DFT results

Within r²SCAN, Ba2NiPdNH in Pmmm, #47 is found to have a calculated density of 6.53 g/cm³, an E_compound − E_competing phases of 75 meV atom⁻¹, an energy of cohesion of 3.87 eV/atom and a N(E_F) of 0.38 per eV per atom.
Within r²SCAN, K2ScIO6 in Fm-3m, #225 is found to have a shear modulus of elasticity of 94 GPa and an elastic modulus of 230 GPa.
VF2 in P42/mnm was studied in r2SCAN+U+rVV10, where its E_form equals -3.00 eV/atom.
CsCuHfS3 in P2_1/m, #11 was studied in the RPA on a reaction (on r2SCAN's orbitals, with some energies from r2SCAN) (remark: with the correction of another form of a product), where its energy required to release solid sulfur (RPA) equals 1.68 eV per S atom.
ordered In0.5Ga1.5S3 in P2_1, #4 was studied in r2SCAN+rVV10, where its E_form equals -0.80 eV/atom.
Within r²SCAN, TaV2In in Cmmm, #65 is found to have a maximum on-site magnetic moment of 2.24 μ_B and a saturation magnetization of 0.00 T.
WNiP2 in P2_1/m, #11 (spin polarization neglected) was studied in r2SCAN+rVV10, where its cell volume per atom equals 13.4 A^3/atom.
LiCr5Si8O24 in P-1, #2 was studied in r2SCAN+U+rVV10, where its cell volume per atom equals 11.4 A^3/atom.